Calculations on laihunite (Fe3Si2O8) with r²SCAN+U yield a ΔEf of -2.3 eV atom⁻¹. Calculations on HgCd4S5 (R3m) with r²SCAN+rVV10 yield a density of 5.35 g/cm³, an energy relative to competing phases of 12 meV atom⁻¹ and a crystal binding energy relative to isolated atoms of 2.81 eV atom⁻¹. Experimentally, HgCd4S5 (phase not stated) has a density of 5.492 g/cm³ (orthorhombic, calculated from X-ray cell).